First-principles data

Calculations on Sc5RhPd4 (P4/mmm) with MACE-MPA-0 (machine-learned potential) yield a lowest zone-centre optic mode frequency (negative when imaginary) of 47.36 cm⁻¹. With PBEsol, we obtain for trigonal Al2Bi3Ga (#156) a G_H of 21.78 GPa, an isotropic Young's modulus in the Voigt–Reuss–Hill (VRH) scheme of 55.99 GPa, an elastic stiffness constant C11 of 76.87 GPa, an elastic stiffness constant C12 of 31.38 GPa, an elastic stiffness constant C13 of 21.03 GPa and an elastic stiffness constant C33 of 90.41 GPa.